[HSE12] Ni2AuSn2 in P3m1, at 3 GPa: density of states within about 0.2 eV of the Fermi level = 0.262 states/eV per atom
[PET-OMAD-S (machine-learned potential)] Mg2CaH6 in P4/mmm: elastic constant C44 = 15.02 GPa, Poisson's ratio (Hill average) = 0.273, longitudinal speed of sound in a polycrystal = 7.087 km/s, transverse speed of sound in a polycrystal = 3.962 km/s, elastic Debye temperature = 579.4 K
[HSE06] CuCsSe in Cmcm: formation energy = -0.88 eV per atom
[PBEsol+SOC] FrLiHgS2 in I-4m2: mean electron effective mass = 0.16 electron masses
[SevenNet-l3i5 (machine-learned potential)] ZnNiRuTa in F-43m (remark: without LO-TO splitting): highest zone-center phonon frequency = 188 cm⁻¹
[LDA] In5PAs4 in Imm2: calculated band gap = 0.00 eV
[LDA] Ta3Te2 in I4/mmm: calculated band gap = 0.00 eV
[MACE-MPA-0 (machine-learned potential)] Ti6CuSn2 in P-62m: elastic constant C44 = 60.89 GPa, Poisson's ratio (Hill average) = 0.349, longitudinal speed of sound in a polycrystal = 5.256 km/s, transverse speed of sound in a polycrystal = 2.528 km/s, elastic Debye temperature = 324.5 K
[HSE06] BiNa2KBr6 in R3, +1.6% (0001) biaxial strain: lowest optical phonon at the zone centre (negative if imaginary) = 42.87 cm⁻¹
[PBEsol] alpha-ZnP2 in P43212, -0.75% uniaxial strain along [001]: energy relative to the unstrained cell = 0.350 meV/atom, uniaxial stress, positive in tension = -0.769 GPa
[M08-HX] LaBN2 in R-3m: calculated band gap = 5.47 eV
[HSE06] CdPb4Se5 in I4/m: calculated smallest direct gap = 1.348 eV
[HSE06] SrCaF2 in R-3m: formation energy = -2.85 eV per atom
[PBEsol] RuMo3Nb4 in Pmmm: formation energy = -0.19 eV per atom
[SCAN0] SnPbZnMgS4 in P2/m, uniaxial strain ε = +2.4% along [010]: calculated smallest direct gap = 1.434 eV
[MACE-MPA-0 (machine-learned potential)] NiPdBaSi in R3m: bulk modulus = 65 GPa
[MACE-MPA-0 (machine-learned potential)] Ga2Cu2CaSr in P-3m1: formation energy = -0.31 eV per atom
[PBEsol] Pb2Cu2ScCa in P-3m1, +0.5% (0001) biaxial strain (remark: without LO-TO splitting): highest zone-center phonon frequency = 216 cm⁻¹
[HISS] A15 Mo3Sn in Pm-3n, -2% biaxial strain in the (001) plane: volume = 15.6 Å³ per atom
[PBEsol] InPdIrHf in F-43m: lowest optical phonon at the zone centre (negative if imaginary) = 96.19 cm⁻¹
[SevenNet-l3i5 (machine-learned potential)] GaCuAgSc in F-43m: lowest optical phonon at the zone centre (negative if imaginary) = 117.2 cm⁻¹
[r2SCAN+D4] CaMgS2 in P4/mmm: volume = 20.4 Å³ per atom
[SevenNet-0 (machine-learned potential)] CaLaAuCu in Amm2, on the lattice of CaLaPdCu (remark: without LO-TO splitting): highest zone-center phonon frequency = 149 cm⁻¹
[HSE06] Al5Co4Si3 in P-43m: calculated band gap = 0.00 eV